* kesterite-type CZTS: r2SCAN, with the LDA for the positron positron lifetime in the perfect crystal 202 ps